Simulation summary

An O atom (neighbours In at 2.11 Å (which has 5 O), In at 2.20 Å (6 O), In at 2.24 Å (6 O), In at 2.27 Å (6 O)) in amorphous indium gallium zinc oxide with an atomic ratio of In:Ga:Zn = 10:1:1 (pristine, quenched model 5, 1 eV broadening, energies calibrated against the measured ZnO peak) was studied in r²SCAN with a full core hole (remark: not checked against measurements; a learned potential made the glass), where its O K-edge absorption cross section at the 1st of 3 peaks equals 1.12 Mb, its peak absorption cross section at the oxygen K edge (2nd peak out of 3) equals 0.68 Mb and its σ$_{peak}$ (O K-edge XAS, peak 3 of 3) equals 0.83 Mb.

Within PBEsol ΔSCF on r²SCAN+rVV10 geometries, an O atom (bonded to H and C, and to Hf of the surface; donating an H bond to F) of intact adsorbed EtOH on amorphous HfO$_{2}$ surface at a coverage of 6.7 F atoms per nm² (0.84 nm⁻² coverage) (remark: its lab check passed, but had no case like this; one small patch, and a learned potential made the glass; the surface is metastable, as it has a lower form; a bond of the surface opens) is found to have a binding energy E$_{b}$ of the oxygen 1s level with respect to the vacuum level of the surface without adsorbates (calibrated to one measured line) of 539.24 eV and an oxygen 1s core-electron binding energy shift (ΔCEBE) from the same level in the substrate of 3.46 eV.